DFT-PBEsol run on Ba2ZnF6 in P-3m1 finished: shear modulus (Hill average) = 33.75 GPa, Young's modulus (Hill average) = 88.53 GPa, elastic constant C11 = 119.8 GPa, elastic constant C12 = 52.76 GPa, elastic constant C13 = 59.53 GPa